magnesium selenide in P4_2/mnm, -0.8% biaxial strain in the (100) plane by M06 -> computed direct gap E_g,dir 4.428 eV; vs lab value: unstrained MgSe (zinc blende, F-43m): band gap 4.05 eV (300 K)
ZnBeSeTe in Pmm2, +2.4% uniaxial strain along [001] by hybrid DFT (HSE06) -> computed direct gap E_g,dir 2.296 eV
NaLiAu2Pb2Te4 in P2 by hybrid DFT (HSE06) -> computed direct gap E_g,dir 2.069 eV
3R-tungsten(IV) sulfide, +1% uniaxial strain along [11-20] by HSE06+D3(BJ) -> computed direct gap E_g,dir 2.271 eV; vs lab value: unstrained WS2 (3R, R3m): smallest direct gap 2.06 eV (77 K, A exciton transition energy, exciton binding not added)